Task: estimate the DFT-r2SCAN result for an O atom (bonded to 1 Ga and 2 Zn; to 1 Ga and 3 Zn without the defect; 2.46 Å from the defect) at an O vacancy (charge 0; the missing O was bonded to 1 In and 2 Ga; nearest metals Ga at 1.7 Å, In at 2.0 Å, Ga at 2.1 Å, Ga at 3.0 Å and Zn at 3.3 Å) in amorphous InGaZnO4 (cooled at 270 K/ps) (remark: not checked against measurements; a learned potential made the glass; with the core hole its sign may differ).
Answer: O 1s binding energy shift in the initial-state approximation, relative to the O mean in the pristine film -0.35 eV and O 1s BE shift (initial state only, same atom, defective minus pristine) -0.26 eV

Q: What does ωB97M-V//r2SCAN+rVV10 give for the reaction Al* + 3 F* + SiH4(g) → Al vacancy + AlHF2(g) + SiH3F(g) at a top Al atom (originally bonded to 3 F and 3 O) on surface-fluorinated α-Al2O3(0001), 10.2 F nm⁻² (for a reconstructed variant of the surface, lateral cell area 1.37 nm²) (remark: r2SCAN+rVV10 missed its lab check on which materials etch; the starting site has a lower form; the surface has many rebuilt forms, and lower ones may exist)?
A: The overall reaction energy, normalized per atom removed is 4.99 eV.